Calculated properties

| Crystal | Case | Functional | Total Bader charge summed over the adsorbate atoms, net of nuclear charge [e] | Vacuum energy level shift on adsorption [eV] |
|---|---|---|---|---|
| CH4 adsorbed on hydroxylated monoclinic HfO2(-111) with 2.3 × 10¹⁴ terminal and 2.3 × 10¹⁴ bridging OH per cm² | coverage 0.76 per nm², intact | r2SCAN+rVV10 | 0.00 | -0.09 |